Computed values

## silicon nitride in #176, cleavage fracture along a (10-10) sheet of H_i defects, β-Si3N4-type structure, 9.06 H per nm² or 2 per primitive cell of the plane, neutral cell, cut between atomic planes 1.24 Å apart, with Si outermost on both sides
r2SCAN+rVV10 on r2SCAN geometries results
remark: not checked against measurements; may depend on the slab's thickness
change in the relaxed work of separation per H atom (its segregation energy from the crystal to the new surface, negative if it embrittles): -1.71 eV
relative change in the relaxed work of separation (from the pure crystal's): -47.0 %
relaxed work of separation (both faces together): 2.80 J/m²